Computed values

- dried amorphous SiO2, with strained, exposed Si and 1.4 free OH per nm², reaction PH2(tBu) → C4H10P* + H* (by P-H scission, with the H going to the surface's O, opening one of the surface's Si-O bonds; PH2(tBu) = (tert-butyl)phosphine), 1.45 nm² cell: r2SCAN+rVV10 (remark: one patch of a glass that a learned potential made; the slab has a lower form) H–O separation at the saddle point for the bond that forms 1.60 Å, P–Si separation at the saddle point for the bond that forms 2.25 Å, P–H separation at the saddle point for the bond that breaks 1.46 Å, O–Si separation at the saddle point for the bond that breaks 2.84 Å, lower bound on the imaginary frequency of the transition state 693 1/cm, ZPE(TS) − ZPE(separated reactants) 0.00 eV
- TiN(111) ending in a complete oxygen layer at the would-be nitrogen sites, with every third O atom bonded to H, reaction OH* + Hacac → acac* + H2O (Hacac = acetylacetone (enol)), 0.93 nm² periodic slab model: r2SCAN+rVV10 H–O separation at the saddle point for the bond that forms 0.98 Å, Ti–O separation at the saddle point for the bond that forms 2.05 Å, O–H separation at the saddle point for the bond that breaks 1.75 Å, Ti-O interatomic distance at the TS geometry (min. of 3 bonds broken in the reaction) 2.23 Å, longest titanium–oxygen distance in the transition state among the 3 such bonds broken in the reaction 3.73 Å, lower bound on the imaginary frequency of the transition state 258 1/cm
- amorphous Al2O3 with 7.2 OH per nm², reaction C11H19O2* + H* → Hthd at a full inhibitor layer of 2,2,6,6-tetramethyl-3,5-heptanedione (enol) (bound by Hthd + OH* → C11H19O2* + H2O; 1.8 per nm²), 1.11 nm² cell: r2SCAN+rVV10 (remark: crowded by its periodic images; one patch of a glass that a learned potential made; the slab has a lower form) H–O separation at the saddle point for the bond that forms 0.98 Å, O–H separation at the saddle point for the bond that breaks 2.29 Å, O-Al interatomic distance at the TS geometry (shorter of two bonds broken in the reaction) 1.86 Å, oxygen–aluminum distance in the transition state for the longer of the two such bonds broken in the reaction 3.34 Å, lower bound on the imaginary frequency of the transition state 137 1/cm, zero-point correction to the energy barrier (ΔZPE‡) 0.00 eV
- hydroxylated HfO₂ (monoclinic) (1̄11), 2.3 terminal + 2.3 bridging OH/nm^2, reaction OH* + CF3COOH → O2CCF3* + H2O (surface group's replacement), 1.31 nm² simulation cell: r2SCAN+rVV10 (remark: the saddle covers only a later part of the step; the saddle may be that of another motion) R(H-O) in the transition-state geometry, new bond 1.02 Å, R(Hf-O) in the transition-state geometry, new bond 3.17 Å, R(O-H) in the transition-state geometry, bond broken 1.52 Å, R(Hf-O) in the transition-state geometry, bond broken 2.19 Å, lower bound on the imaginary frequency of the transition state 83 1/cm
- β-Si₃N₄(0001) slab carrying 6.0 OH and 6.0 NH surface groups per nm², reaction N-H* + Hf(OiPr)4 → N-Hf(OiPr)3* + iPrOH (Hf(OiPr)4 = tetraisopropoxohafnium), 1.50 nm² periodic slab model: r2SCAN+rVV10 (remark: the slab has a lower form) H–O separation at the saddle point for the bond that forms 1.05 Å, Hf–N separation at the saddle point for the bond that forms 3.22 Å, N–H separation at the saddle point for the bond that breaks 1.60 Å, lower bound on the imaginary frequency of the transition state 36 1/cm
- amorphous Ta2O5 with 4.7 OH per nm², reaction O-H* + MoO2(acac)2 → O-MoO2(acac)* + Hacac (MoO2(acac)2 = bis(acetylacetonato)dioxomolybdenum), 1.27 nm² cell: r2SCAN+rVV10 (remark: one patch of a glass that a learned potential made; the slab has a lower form) H–O separation at the saddle point for the bond that forms 1.18 Å, Mo–O separation at the saddle point for the bond that forms 1.91 Å, O–H separation at the saddle point for the bond that breaks 1.23 Å, Mo-O interatomic distance at the TS geometry (shorter of two bonds broken in the reaction) 2.05 Å, molybdenum–oxygen distance in the transition state for the longer of the two such bonds broken in the reaction 3.37 Å, lower bound on the imaginary frequency of the transition state 694 1/cm
- amorphous TiO₂ with 4.1 OH/nm², reaction O-H* + Ru(acac)3 → O-Ru(acac)2* + Hacac (Ru(acac)3 = tris(acetylacetonato)ruthenium), 1.46 nm² periodic slab model: r2SCAN+rVV10 (remark: one patch of a glass that a learned potential made; the saddle covers only part of the step) H–O separation at the saddle point for the bond that forms 1.79 Å, Ru–O separation at the saddle point for the bond that forms 2.59 Å, O–H separation at the saddle point for the bond that breaks 0.97 Å, Ru-O interatomic distance at the TS geometry (shorter of two bonds broken in the reaction) 2.10 Å, ruthenium–oxygen distance in the transition state for the longer of the two such bonds broken in the reaction 2.29 Å, lower bound on the imaginary frequency of the transition state 88 1/cm
- hydroxylated ZrO₂(1̄11) in the monoclinic phase, with 4.5 bridging OH/nm², reaction O-H* + Hf(MeCp)2Me(OMe) → O-Hf(MeCp)2Me* + MeOH (Hf(MeCp)2Me(OMe) = methoxo(methyl)bis(methylcyclopentadienyl)hafnium), 1.33 nm² periodic slab model: r2SCAN+rVV10 H–O separation at the saddle point for the bond that forms 1.17 Å, Hf–O separation at the saddle point for the bond that forms 2.08 Å, O–H separation at the saddle point for the bond that breaks 1.24 Å, Hf–O separation at the saddle point for the bond that breaks 2.47 Å, lower bound on the imaginary frequency of the transition state 748 1/cm, ZPE(TS) − ZPE(separated reactants) -0.03 eV
- Ru(0001) with a (2×2) overlayer of 0.25 ML O in hcp hollow sites, reaction BuSH → SBu* + H* (by S-H scission, with the H going to the surface's O; BuSH = butanethiol), 1.01 nm² periodic slab model: r2SCAN+rVV10 H–O separation at the saddle point for the bond that forms 1.20 Å, S–H separation at the saddle point for the bond that breaks 1.67 Å, lower bound on the imaginary frequency of the transition state 1049 1/cm
- hydroxylated (010) surface of β-Ga₂O₃ with terminal and bridging OH densities of 5.8 and 5.8 nm⁻², respectively, reaction OH* + aniline → NHPh* + H2O (surface group's replacement), 1.37 nm² simulation cell: r2SCAN+rVV10 R(H-O) in the transition-state geometry, new bond 1.13 Å, R(Ga-N) in the transition-state geometry, new bond 2.04 Å, R(N-H) in the transition-state geometry, bond broken 1.41 Å, R(Ga-O) in the transition-state geometry, bond broken 2.20 Å, lower bound on the imaginary frequency of the transition state 625 1/cm
- amorphous WO₃ with 4.1 OH/nm² (model of the native oxide on W), reaction Ru(cymene)(chd) → C16H21Ru* + H* (by C-H scission; Ru(cymene)(chd) = (1,3-cyclohexadiene)(p-cymene)ruthenium), 1.46 nm² periodic slab model: r2SCAN+rVV10 (remark: one patch of a glass that a learned potential made) H–O separation at the saddle point for the bond that forms 1.29 Å, C–W separation at the saddle point for the bond that forms 2.18 Å, C–H separation at the saddle point for the bond that breaks 1.61 Å, lower bound on the imaginary frequency of the transition state 1262 1/cm
- native copper oxide modeled as Cu₂O(100) with 5.6 bridging OH nm⁻², reaction O-H* + HfCp(OMe)3 → O-Hf(C5H5)(OMe)2* + MeOH (HfCp(OMe)3 = (cyclopentadienyl)trimethoxohafnium), 1.43 nm² periodic slab model: r2SCAN+rVV10 H–O separation at the saddle point for the bond that forms 1.21 Å, Hf–O separation at the saddle point for the bond that forms 2.19 Å, O–H separation at the saddle point for the bond that breaks 1.21 Å, Hf–O separation at the saddle point for the bond that breaks 2.17 Å, lower bound on the imaginary frequency of the transition state 888 1/cm, ZPE(TS) − ZPE(separated reactants) -0.05 eV